Calculated properties

At the PBEsol level, NbTaLiNaO₆ (space group R3) shows a computed minimum direct band gap of 3.190 eV.